Relaxed structures from a DFT study of V at the Σ3 (112)[1-10] symmetric tilt grain boundary in fcc Cu

They can include metastable forms and reference structures, such as a clean host or a free molecule. Learned potentials proposed many of the starting structures, and made any amorphous part.

A periodic cell (Cu231V, net moment 2.6 μB), relaxed in r2SCAN with the first 20 atoms held:
232
Lattice="5.0567 6.1932 0 -5.0567 6.1932 0 0 0 42.5377" pbc="T T T"
Cu 0 0.061 0.922
Cu -1.264 4.151 0.874
Cu 1.264 4.15 0.874
Cu -2.528 6.254 0.922
Cu 0 6.254 0.922
Cu 2.528 6.254 0.922
Cu -1.264 10.344 0.874
Cu 1.264 10.344 0.874
Cu -2.529 3.63 40.982
Cu 0 3.63 40.982
Cu 2.529 3.63 40.982
Cu 0 9.823 40.982
Cu -3.793 5.758 41.424
Cu -1.264 5.758 41.424
Cu 1.264 5.758 41.424
Cu 3.793 5.758 41.424
Cu -1.264 1.926 42.401
Cu 1.264 1.926 42.401
Cu -1.264 8.119 42.401
Cu 1.264 8.119 42.401
Cu 0.001 2.332 2.024
Cu -2.527 8.525 2.023
Cu 0.002 8.525 2.023
Cu 2.53 8.525 2.022
Cu -3.79 6.588 2.958
Cu -1.263 6.588 2.959
Cu 1.266 6.588 2.959
Cu 3.794 6.588 2.959
Cu -2.525 4.503 3.231
Cu 0.003 4.503 3.229
Cu 2.531 4.503 3.229
Cu 0.002 10.697 3.229
Cu -1.262 2.547 4.207
Cu 1.267 2.548 4.207
Cu -1.262 8.741 4.207
Cu 1.267 8.741 4.207
Cu 0.002 0.504 5.029
Cu -2.527 6.697 5.031
Cu 0.001 6.697 5.029
Cu 2.53 6.697 5.03
Cu -1.263 4.633 5.547
Cu 1.265 4.633 5.548
Cu -1.264 10.826 5.548
Cu 1.264 10.826 5.547
Cu 0.001 2.603 6.393
Cu -2.528 8.796 6.393
Cu 0.001 8.796 6.393
Cu 2.529 8.795 6.393
Cu -3.794 6.728 7.155
Cu -1.265 6.728 7.155
Cu 1.262 6.727 7.153
Cu 3.793 6.727 7.153
Cu -2.531 4.668 7.792
Cu -0.002 4.668 7.795
Cu 2.526 4.669 7.796
Cu -0.003 10.861 7.795
Cu -1.266 2.617 8.578
Cu 1.262 2.618 8.578
Cu -1.267 8.811 8.578
Cu 1.262 8.81 8.578
Cu -0.004 0.552 9.317
Cu -2.532 6.745 9.316
Cu -0.004 6.746 9.317
Cu 2.525 6.745 9.309
Cu -3.798 4.687 10.005
Cu -1.269 4.686 10.005
Cu 1.26 4.686 10.008
Cu 3.787 4.686 10.008
Cu -0.004 2.63 10.766
Cu -2.533 8.822 10.766
Cu -0.006 8.823 10.766
Cu 2.524 8.823 10.763
Cu -3.799 6.762 11.493
Cu -1.269 6.762 11.493
Cu 1.263 6.761 11.487
Cu 3.782 6.761 11.487
Cu -2.535 4.701 12.198
Cu -0.005 4.7 12.201
Cu 2.521 4.696 12.205
Cu -0.009 10.893 12.201
Cu -1.272 2.642 12.955
Cu 1.258 2.642 12.966
Cu -1.272 8.835 12.966
Cu 1.258 8.835 12.955
Cu -0.019 0.583 13.662
Cu -2.536 6.774 13.671
Cu 0.002 6.776 13.662
Cu 2.52 6.767 13.674
Cu -3.803 4.711 14.382
Cu -1.272 4.711 14.382
Cu 1.253 4.712 14.397
Cu 3.785 4.713 14.397
Cu 2.519 8.832 15.148
Cu -0.017 2.659 15.164
Cu -2.538 8.849 15.177
Cu -0.001 8.851 15.163
Cu -3.817 6.795 15.83
Cu -1.26 6.795 15.83
Cu 1.259 6.789 15.861
Cu 3.778 6.788 15.861
Cu -2.539 4.695 16.553
Cu -0.025 4.738 16.573
Cu 2.517 4.723 16.577
Cu 0.003 10.932 16.573
Cu -1.284 2.648 17.391
Cu 1.228 2.683 17.384
Cu 1.262 8.842 17.39
Cu -1.249 8.877 17.384
Cu -0.033 0.603 18.043
V -2.539 6.797 18.034
Cu 0.012 6.796 18.042
Cu 2.518 6.79 18.041
Cu -3.819 4.681 18.749
Cu -1.26 4.681 18.75
Cu 1.258 4.707 18.75
Cu 3.776 4.707 18.751
Cu 0 2.659 19.713
Cu -2.539 8.873 19.726
Cu -0.021 8.852 19.713
Cu 2.518 8.865 19.71
Cu -3.819 6.72 20.197
Cu -1.258 6.72 20.197
Cu 1.261 6.731 20.175
Cu 3.775 6.731 20.176
Cu -1.272 4.375 21.139
Cu 1.253 4.382 21.146
Cu -1.274 10.575 21.147
Cu 1.25 10.569 21.139
Cu -1.276 2.148 22.119
Cu 1.253 2.146 22.135
Cu -1.279 8.34 22.135
Cu 1.25 8.341 22.118
Cu -0.021 0.045 22.243
Cu -2.54 6.231 22.227
Cu -0.002 6.237 22.242
Cu 2.517 6.236 22.229
Cu -2.542 3.949 23.299
Cu -0.015 3.951 23.301
Cu 2.515 3.95 23.305
Cu -0.011 10.144 23.302
Cu -3.805 5.876 24.259
Cu -1.278 5.876 24.258
Cu 1.256 5.876 24.268
Cu 3.774 5.876 24.268
Cu -0.015 1.773 24.495
Cu -2.543 7.965 24.497
Cu -0.014 7.967 24.495
Cu 2.514 7.969 24.488
Cu -1.279 3.72 25.489
Cu 1.249 3.719 25.49
Cu -1.278 9.913 25.491
Cu 1.25 9.913 25.489
Cu -2.542 5.763 26.324
Cu -0.015 5.763 26.325
Cu 2.515 5.762 26.335
Cu -0.012 11.957 26.325
Cu -1.277 1.637 26.824
Cu 1.251 1.637 26.827
Cu -1.277 7.83 26.827
Cu 1.252 7.831 26.824
Cu -2.541 3.667 27.677
Cu -0.014 3.668 27.679
Cu 2.516 3.667 27.678
Cu -0.012 9.861 27.679
Cu -3.803 5.742 28.445
Cu -1.277 5.742 28.445
Cu 1.25 5.742 28.448
Cu 3.783 5.742 28.447
Cu -0.01 1.611 29.079
Cu -2.538 7.804 29.081
Cu -0.009 7.804 29.079
Cu 2.519 7.804 29.079
Cu -1.275 3.665 29.865
Cu 1.255 3.666 29.865
Cu -1.274 9.859 29.865
Cu 1.255 9.859 29.865
Cu -2.537 5.736 30.606
Cu -0.01 5.735 30.606
Cu 2.52 5.735 30.604
Cu -0.007 11.928 30.606
Cu -1.272 1.605 31.294
Cu 1.256 1.605 31.294
Cu -1.271 7.798 31.294
Cu 1.257 7.798 31.294
Cu -2.536 3.666 32.054
Cu -0.007 3.666 32.053
Cu 2.521 3.666 32.053
Cu -0.007 9.859 32.052
Cu -3.798 5.731 32.784
Cu -1.271 5.731 32.784
Cu 1.258 5.731 32.782
Cu 3.786 5.731 32.782
Cu -0.005 1.603 33.49
Cu -2.534 7.796 33.489
Cu -0.005 7.797 33.49
Cu 2.523 7.797 33.49
Cu -1.269 3.666 34.247
Cu 1.259 3.666 34.247
Cu -1.269 9.859 34.247
Cu 1.259 9.859 34.247
Cu -2.532 5.73 34.966
Cu -0.004 5.73 34.965
Cu 2.524 5.73 34.964
Cu -0.004 11.923 34.965
Cu -1.267 1.603 35.676
Cu 1.261 1.603 35.676
Cu -1.268 7.797 35.676
Cu 1.261 7.796 35.676
Cu -2.531 3.666 36.451
Cu -0.003 3.666 36.452
Cu 2.526 3.666 36.452
Cu -0.003 9.859 36.452
Cu -3.795 5.725 37.143
Cu -1.266 5.725 37.143
Cu 1.262 5.725 37.143
Cu 3.791 5.725 37.143
Cu -0.001 1.604 37.852
Cu -2.529 7.798 37.851
Cu -0.001 7.797 37.851
Cu 2.527 7.798 37.851
Cu -1.265 3.665 38.678
Cu 1.264 3.665 38.678
Cu -1.265 9.858 38.678
Cu 1.264 9.858 38.678
Cu -2.528 5.718 39.306
Cu 0 5.718 39.306
Cu 2.528 5.718 39.306
Cu 0 11.911 39.306
Cu -1.263 1.605 40.012
Cu 1.266 1.605 40.013
Cu -1.263 7.798 40.012
Cu 1.266 7.798 40.012

A periodic cell (Cu231V, net moment 2.6 μB), relaxed in r2SCAN with the first 20 atoms held:
232
Lattice="5.0567 6.1932 0 -5.0567 6.1932 0 0 0 42.5377" pbc="T T T"
Cu 0 0.061 0.922
Cu -1.264 4.151 0.874
Cu 1.264 4.15 0.874
Cu -2.528 6.254 0.922
Cu 0 6.254 0.922
Cu 2.528 6.254 0.922
Cu -1.264 10.344 0.874
Cu 1.264 10.344 0.874
Cu -2.529 3.63 40.982
Cu 0 3.63 40.982
Cu 2.529 3.63 40.982
Cu 0 9.823 40.982
Cu -3.793 5.758 41.424
Cu -1.264 5.758 41.424
Cu 1.264 5.758 41.424
Cu 3.793 5.758 41.424
Cu -1.264 1.926 42.401
Cu 1.264 1.926 42.401
Cu -1.264 8.119 42.401
Cu 1.264 8.119 42.401
Cu 0.001 2.327 2.024
Cu -2.527 8.521 2.024
Cu 0.002 8.52 2.024
Cu 2.53 8.521 2.024
Cu -3.791 6.576 2.956
Cu -1.262 6.576 2.956
Cu 1.266 6.576 2.956
Cu 3.794 6.576 2.956
Cu -2.525 4.491 3.239
Cu 0.003 4.491 3.24
Cu 2.531 4.491 3.239
Cu 0.003 10.684 3.239
Cu -1.262 2.527 4.209
Cu 1.267 2.526 4.21
Cu -1.262 8.72 4.21
Cu 1.267 8.72 4.209
Cu 0.001 0.474 5.028
Cu -2.527 6.667 5.029
Cu 0.002 6.667 5.028
Cu 2.53 6.667 5.029
Cu -1.263 4.603 5.557
Cu 1.265 4.603 5.557
Cu -1.264 10.796 5.557
Cu 1.265 10.796 5.557
Cu 0.001 2.567 6.396
Cu -2.528 8.76 6.396
Cu 0.001 8.76 6.396
Cu 2.529 8.76 6.396
Cu -3.793 6.689 7.155
Cu -1.264 6.688 7.155
Cu 1.264 6.688 7.156
Cu 3.792 6.688 7.156
Cu -2.53 4.627 7.801
Cu -0.002 4.627 7.801
Cu 2.526 4.627 7.802
Cu -0.002 10.821 7.801
Cu -1.266 2.573 8.581
Cu 1.262 2.573 8.581
Cu -1.266 8.766 8.581
Cu 1.262 8.766 8.581
Cu -0.003 0.505 9.319
Cu -2.531 6.698 9.317
Cu -0.003 6.698 9.319
Cu 2.525 6.698 9.318
Cu -1.269 4.637 10.01
Cu 1.26 4.637 10.012
Cu -1.268 10.83 10.012
Cu 1.26 10.83 10.01
Cu -0.004 2.577 10.768
Cu -2.533 8.77 10.768
Cu -0.004 8.77 10.768
Cu 2.524 8.77 10.768
Cu -3.797 6.706 11.496
Cu -1.27 6.706 11.496
Cu 1.259 6.706 11.497
Cu 3.787 6.706 11.496
Cu -2.535 4.643 12.202
Cu -0.007 4.643 12.205
Cu 2.522 4.642 12.204
Cu -0.005 10.836 12.205
Cu -1.271 2.581 12.961
Cu 1.258 2.581 12.961
Cu -1.271 8.774 12.961
Cu 1.257 8.774 12.962
Cu -0.007 0.52 13.678
Cu -2.536 6.711 13.68
Cu -0.008 6.713 13.678
Cu 2.521 6.712 13.679
Cu -1.274 4.647 14.389
Cu 1.255 4.646 14.387
Cu 3.785 4.646 14.387
Cu 1.258 10.841 14.389
Cu -0.009 2.586 15.167
Cu -2.537 8.776 15.165
Cu -0.009 8.779 15.168
Cu 2.52 8.778 15.165
Cu -3.802 6.721 15.858
Cu -1.274 6.721 15.858
Cu 1.254 6.721 15.856
Cu 3.783 6.721 15.856
Cu -2.539 4.65 16.567
Cu 2.518 4.649 16.556
Cu -0.013 4.652 16.559
Cu -0.008 10.845 16.559
Cu -1.277 2.59 17.39
Cu 1.254 2.591 17.393
Cu -1.276 8.784 17.393
Cu 1.254 8.783 17.391
Cu -0.011 0.541 18.022
Cu -2.54 6.731 18.021
Cu -0.012 6.734 18.023
Cu 2.517 6.734 18.018
Cu -1.273 4.65 18.726
Cu 1.254 4.658 18.711
Cu 3.78 4.657 18.711
Cu 1.249 10.843 18.726
Cu -0.015 2.631 19.692
Cu -2.541 8.82 19.696
Cu -0.01 8.824 19.693
Cu 2.516 8.824 19.701
Cu -3.809 6.686 20.139
Cu -1.273 6.686 20.139
Cu 1.251 6.701 20.141
Cu 3.781 6.7 20.141
Cu -1.284 4.34 21.118
Cu 1.236 4.339 21.095
Cu -1.262 10.531 21.096
Cu 1.259 10.533 21.118
Cu -1.28 2.12 22.13
Cu 1.226 2.096 22.097
Cu -1.256 8.29 22.098
Cu 1.251 8.313 22.131
Cu -2.542 6.207 22.185
Cu -0.003 6.188 22.185
Cu 2.515 6.222 22.18
Cu 5.032 6.188 22.186
Cu -2.542 3.948 23.29
Cu -0.036 3.948 23.291
V 2.514 3.934 23.302
Cu 0.008 10.14 23.29
Cu -3.806 5.893 24.228
Cu -1.279 5.893 24.227
Cu 1.236 5.929 24.246
Cu 3.793 5.93 24.246
Cu 0.01 1.813 24.515
Cu -0.04 8.006 24.516
Cu 2.513 7.996 24.514
Cu -2.543 7.95 24.597
Cu -1.283 3.759 25.491
Cu 1.237 3.766 25.525
Cu -1.266 9.959 25.526
Cu 1.254 9.952 25.491
Cu -2.543 5.81 26.314
Cu -0.023 5.816 26.314
Cu 2.514 5.816 26.309
Cu -0.005 12.009 26.314
Cu -1.274 1.686 26.837
Cu 1.248 7.879 26.836
Cu 1.247 1.684 26.866
Cu -1.273 7.877 26.867
Cu -2.541 3.717 27.682
Cu -0.024 3.725 27.7
Cu 2.516 3.721 27.695
Cu -0.001 9.918 27.7
Cu -3.802 5.792 28.447
Cu -1.278 5.791 28.447
Cu 1.253 5.792 28.44
Cu 3.781 5.792 28.44
Cu -0.013 1.658 29.094
Cu -2.538 7.852 29.1
Cu -0.008 7.851 29.094
Cu 2.518 7.85 29.087
Cu -1.28 3.712 29.877
Cu 1.253 3.712 29.874
Cu -1.273 9.905 29.874
Cu 1.26 9.905 29.878
Cu -2.537 5.778 30.61
Cu -0.009 5.778 30.607
Cu 2.519 5.777 30.607
Cu -0.009 11.972 30.607
Cu -1.273 1.644 31.301
Cu 1.256 1.645 31.305
Cu -1.272 7.838 31.305
Cu 1.257 7.837 31.301
Cu -2.536 3.703 32.066
Cu -0.008 3.704 32.058
Cu 2.521 3.703 32.059
Cu -0.007 9.897 32.058
Cu -3.799 5.765 32.787
Cu -1.271 5.765 32.788
Cu 1.257 5.766 32.786
Cu 3.786 5.766 32.786
Cu -0.006 1.635 33.495
Cu -2.534 7.828 33.498
Cu -0.005 7.828 33.495
Cu 2.523 7.828 33.495
Cu -1.268 3.694 34.254
Cu 1.258 3.695 34.251
Cu -1.269 9.888 34.251
Cu 1.258 9.888 34.254
Cu -2.533 5.756 34.969
Cu -0.004 5.756 34.968
Cu 2.524 5.756 34.968
Cu -0.004 11.949 34.969
Cu -1.268 1.627 35.68
Cu 1.26 1.627 35.68
Cu -1.267 7.82 35.68
Cu 1.261 7.82 35.68
Cu -2.532 3.686 36.456
Cu -0.003 3.686 36.457
Cu 2.525 3.686 36.454
Cu -0.003 9.879 36.457
Cu -3.795 5.742 37.146
Cu -1.267 5.742 37.146
Cu 1.262 5.742 37.145
Cu 3.79 5.742 37.145
Cu -0.002 1.618 37.853
Cu -2.529 7.812 37.852
Cu -0.001 7.812 37.853
Cu 2.527 7.812 37.853
Cu -1.265 3.675 38.681
Cu 1.264 3.675 38.681
Cu -1.265 9.869 38.681
Cu 1.264 9.869 38.681
Cu -2.529 5.726 39.307
Cu 0 5.726 39.306
Cu 2.528 5.726 39.306
Cu 0 11.919 39.306
Cu -1.264 1.609 40.013
Cu 1.265 1.609 40.012
Cu -1.263 7.803 40.012
Cu 1.266 7.803 40.013

A periodic cell (Cu231V, net moment 2.6 μB), relaxed in r2SCAN with the first 20 atoms held:
232
Lattice="5.0567 6.1932 0 -5.0567 6.1932 0 0 0 42.5377" pbc="T T T"
Cu 0 0.061 0.922
Cu -1.264 4.151 0.874
Cu 1.264 4.15 0.874
Cu -2.528 6.254 0.922
Cu 0 6.254 0.922
Cu 2.528 6.254 0.922
Cu -1.264 10.344 0.874
Cu 1.264 10.344 0.874
Cu -2.529 3.63 40.982
Cu 0 3.63 40.982
Cu 2.529 3.63 40.982
Cu 0 9.823 40.982
Cu -3.793 5.758 41.424
Cu -1.264 5.758 41.424
Cu 1.264 5.758 41.424
Cu 3.793 5.758 41.424
Cu -1.264 1.926 42.401
Cu 1.264 1.926 42.401
Cu -1.264 8.119 42.401
Cu 1.264 8.119 42.401
Cu 0.002 2.329 2.024
Cu -2.527 8.523 2.024
Cu 0.001 8.523 2.024
Cu 2.53 8.523 2.024
Cu -3.791 6.582 2.957
Cu -1.262 6.582 2.958
Cu 1.266 6.582 2.958
Cu 3.794 6.582 2.958
Cu -2.526 4.497 3.235
Cu 0.003 4.497 3.235
Cu 2.532 4.497 3.235
Cu 0.003 10.69 3.235
Cu -1.262 2.537 4.208
Cu 1.267 2.537 4.209
Cu -1.262 8.73 4.209
Cu 1.267 8.73 4.209
Cu 0.002 0.489 5.03
Cu -2.527 6.683 5.029
Cu 0.002 6.682 5.029
Cu 2.53 6.682 5.03
Cu -1.263 4.618 5.552
Cu 1.265 4.618 5.553
Cu -1.263 10.811 5.554
Cu 1.265 10.812 5.553
Cu 0.001 2.584 6.394
Cu -2.528 8.778 6.395
Cu 0.001 8.778 6.395
Cu 2.529 8.778 6.395
Cu -3.793 6.708 7.156
Cu -1.265 6.708 7.154
Cu 1.264 6.708 7.156
Cu 3.792 6.708 7.156
Cu -2.531 4.648 7.797
Cu -0.002 4.648 7.797
Cu 2.526 4.648 7.799
Cu -0.002 10.841 7.8
Cu -1.266 2.595 8.58
Cu 1.261 2.595 8.58
Cu -1.266 8.788 8.58
Cu 1.263 8.789 8.58
Cu -0.003 0.529 9.318
Cu -2.531 6.722 9.317
Cu -0.004 6.722 9.317
Cu 2.526 6.722 9.318
Cu -3.796 4.662 10.01
Cu -1.269 4.661 10.006
Cu 1.259 4.662 10.01
Cu 3.788 4.662 10.01
Cu -0.005 2.603 10.767
Cu -2.534 8.796 10.766
Cu -0.004 8.796 10.766
Cu 2.524 8.796 10.768
Cu -3.798 6.735 11.496
Cu -1.27 6.733 11.496
Cu 1.259 6.734 11.496
Cu 3.787 6.734 11.498
Cu -2.532 4.672 12.202
Cu -0.009 4.671 12.202
Cu 2.521 4.672 12.203
Cu -0.005 10.865 12.203
Cu -1.271 2.612 12.962
Cu 1.256 2.612 12.96
Cu -1.271 8.804 12.956
Cu 1.259 8.805 12.96
Cu -0.007 0.55 13.68
Cu -2.536 6.744 13.678
Cu -0.008 6.744 13.678
Cu 2.52 6.744 13.68
Cu -3.794 4.68 14.384
Cu -1.272 4.681 14.394
Cu 1.249 4.68 14.384
Cu 3.784 4.679 14.383
Cu -0.012 2.619 15.167
Cu -2.538 8.812 15.159
Cu -0.008 8.812 15.159
Cu 2.522 8.812 15.167
Cu -3.799 6.758 15.86
Cu -1.274 6.754 15.859
Cu 1.252 6.758 15.86
Cu 3.783 6.755 15.863
Cu 2.507 4.687 16.543
Cu 0.001 10.88 16.543
Cu -2.539 4.687 16.573
Cu -0.01 4.687 16.573
Cu -1.275 2.64 17.402
Cu 1.25 2.628 17.384
Cu -1.275 8.814 17.374
Cu 1.256 8.821 17.384
Cu -0.009 0.588 18.026
Cu -2.543 6.762 18.029
Cu -0.009 6.763 18.03
Cu 2.516 6.781 18.026
Cu -3.825 4.691 18.738
Cu -1.276 4.705 18.742
Cu 1.273 4.691 18.738
Cu 3.781 4.703 18.661
Cu -0.01 2.687 19.696
Cu -2.552 8.838 19.661
Cu -0.002 8.839 19.661
Cu 2.514 8.88 19.696
Cu 3.781 6.77 20.146
Cu -3.816 6.722 20.157
Cu -1.276 6.744 20.17
Cu 1.264 6.723 20.157
Cu -1.278 4.385 21.132
Cu 1.212 4.385 21.138
V -1.278 10.578 21.096
Cu 1.289 10.577 21.137
Cu -1.279 2.163 22.116
Cu 1.276 2.169 22.102
Cu 1.223 8.362 22.102
Cu 0.001 0.081 22.229
Cu -2.546 6.233 22.214
Cu -0.01 6.234 22.214
Cu 2.501 6.274 22.229
Cu -1.279 8.312 22.204
Cu -2.538 3.954 23.305
Cu -0.02 3.954 23.305
Cu 2.501 3.964 23.319
Cu -0.003 10.157 23.32
Cu -1.279 5.894 24.249
Cu 3.778 5.893 24.247
Cu -3.802 5.892 24.256
Cu 1.244 5.891 24.255
Cu -0.012 1.789 24.5
Cu -2.549 7.98 24.519
Cu -0.01 7.979 24.52
Cu 2.51 7.982 24.499
Cu -1.279 3.74 25.492
Cu 1.242 3.744 25.505
Cu -1.279 9.932 25.497
Cu 1.257 9.938 25.505
Cu -2.54 5.789 26.323
Cu -0.016 5.788 26.323
Cu 2.516 5.788 26.32
Cu -0.016 11.981 26.32
Cu -1.278 1.661 26.828
Cu 1.249 1.66 26.835
Cu -1.277 7.854 26.839
Cu 1.253 7.853 26.835
Cu -2.537 3.693 27.686
Cu -0.017 3.693 27.686
Cu 2.514 3.692 27.683
Cu -0.012 9.886 27.683
Cu -3.804 5.766 28.444
Cu -1.276 5.764 28.447
Cu 1.252 5.766 28.444
Cu 3.781 5.764 28.444
Cu -0.011 1.632 29.082
Cu -2.539 7.826 29.086
Cu -0.01 7.826 29.086
Cu 2.519 7.826 29.082
Cu -1.274 3.686 29.873
Cu 1.253 3.687 29.866
Cu -1.274 9.88 29.868
Cu 1.254 9.88 29.867
Cu -2.537 5.755 30.607
Cu -0.009 5.755 30.607
Cu 2.519 5.755 30.606
Cu -0.009 11.948 30.606
Cu -1.272 1.623 31.297
Cu 1.256 1.624 31.296
Cu -1.272 7.816 31.299
Cu 1.257 7.817 31.296
Cu -2.537 3.684 32.057
Cu -0.007 3.683 32.057
Cu 2.52 3.683 32.055
Cu -0.007 9.877 32.055
Cu -3.799 5.748 32.784
Cu -1.271 5.747 32.785
Cu 1.258 5.748 32.784
Cu 3.786 5.747 32.784
Cu -0.006 1.618 33.492
Cu -2.535 7.811 33.491
Cu -0.005 7.811 33.491
Cu 2.523 7.811 33.492
Cu -1.27 3.679 34.248
Cu 1.259 3.679 34.249
Cu -1.27 9.872 34.248
Cu 1.259 9.873 34.249
Cu -2.533 5.742 34.966
Cu -0.004 5.741 34.966
Cu 2.524 5.742 34.966
Cu -0.004 11.935 34.966
Cu -1.268 1.614 35.678
Cu 1.26 1.614 35.678
Cu -1.268 7.807 35.676
Cu 1.261 7.807 35.678
Cu -2.531 3.675 36.453
Cu -0.003 3.675 36.453
Cu 2.526 3.675 36.453
Cu -0.004 9.869 36.453
Cu -3.795 5.733 37.144
Cu -1.266 5.733 37.145
Cu 1.262 5.733 37.144
Cu 3.79 5.733 37.144
Cu -0.001 1.611 37.852
Cu -2.529 7.804 37.851
Cu -0.002 7.804 37.851
Cu 2.528 7.804 37.852
Cu -1.265 3.67 38.679
Cu 1.263 3.67 38.679
Cu -1.265 9.863 38.68
Cu 1.263 9.863 38.679
Cu -2.529 5.721 39.306
Cu 0 5.722 39.306
Cu 2.528 5.722 39.306
Cu 0 11.915 39.306
Cu -1.263 1.607 40.013
Cu 1.266 1.607 40.012
Cu -1.263 7.8 40.013
Cu 1.265 7.801 40.012
